We ran HISS on a Si dangling bond backed by two O and one Si near the SiO$_2$/Si(001) interface (model 2) (0.9 Å into the amorphous SiO2 from interface 1, total charge -1, reaction: Si-H + H in a bond of the channel → bare Si + H2) (remark: one path at one site in one model; the bonds that change differ from those named; an end point may not be fully relaxed; the path dips below its end; the same calculation in HSE06 missed its lab check) and found that its energy change of the reaction (products minus reactants) is 0.96 eV.
When an ordinary bond between two As atoms in the near-interface region of Al$_2$O$_3$ on (001)-oriented, As-terminated In$_{0.5}$Ga$_{0.5}$As (1.2 Å into the In0.5Ga0.5As from interface 1, the upper As-terminated (001) face of In0.5Ga0.5As against Al2O3, total charge 0, reaction: among the atoms of As-As + H2O, a step that breaks As-Al and O-H and forms As-H) is calculated with r2SCAN (remark: one path at one site in one model; not checked against measurements), the energy change of the reaction (products minus reactants) is -0.57 eV.